Computed values

## GeSbSe in Pnna
r2SCAN+rVV10 results
average Ge vibrational frequency ωav: 187 cm⁻¹
average Sb vibrational frequency ωav: 115 cm⁻¹
average Se vibrational frequency ωav: 133 cm⁻¹

## TlC3H2Se in P-1, holes
r2SCAN+SOC results
peak τ-scaled power factor σS²/τ at 300 K: 13 ×10¹⁰ W/(m K² s)
peak τ-scaled power factor σS²/τ at 600 K: 27 ×10¹⁰ W/(m K² s)
peak τ-scaled power factor σS²/τ at 900 K: 36 ×10¹⁰ W/(m K² s)